DFT results

Within r2SCAN, cubic Rb2VMnF6 (space group Fm-3m, cubic) is found to have a heat of formation of -3.06 eV/atom.
orthorhombic Ba2Ir2CoRhB4 (space group C222, orthorhombic) was studied in MACE-MPA-0 (machine-learned potential), where its heat of formation equals -0.44 eV/atom.
Within LDA, CsRhF6 (space group R-3) (remark: doubtful: it includes the strain energy of another functional's geometry) is found to have a heat of formation of -2.03 eV/atom.
Within PET-OMAD-S (machine-learned potential), hexagonal BaMg3 (space group P63/mmc, hexagonal) is found to have a heat of formation of 0.00 eV/atom.
rhombohedral PbAlBHfSe6 (space group R3, rhombohedral) was studied in LAK, where its heat of formation equals -0.71 eV/atom.
Within r2SCAN+rVV10, tetragonal Cs2SrMnI5Br (space group I4mm, tetragonal) is found to have a heat of formation of -1.84 eV/atom.
monoclinic Ba2CaSr3F6 (space group C2/m, monoclinic) was studied in rev-vdW-DF2 (remark: doubtful: it includes the strain energy of another functional's geometry), where its heat of formation equals -2.97 eV/atom.
Within MS-B86bl, tetragonal CaNiAuSi2 (space group I-4m2, tetragonal) is found to have a heat of formation of -0.49 eV/atom.
tetragonal Sr2Ag (space group I4/mcm, tetragonal) was studied in vdW-DF3-opt1, where its heat of formation equals -0.22 eV/atom.
BeCu2Br2Cl2 (space group Fmm2) was studied in LDA (remark: doubtful: it includes the strain energy of another functional's geometry), where its heat of formation equals -0.90 eV/atom.
rhombohedral In4As3Sb (space group R3m, rhombohedral) was studied in r2SCAN, where its heat of formation equals -0.33 eV/atom.
Within r2SCAN+rVV10, orthorhombic B4PN3 (space group Imm2, orthorhombic) is found to have a heat of formation of -0.76 eV/atom.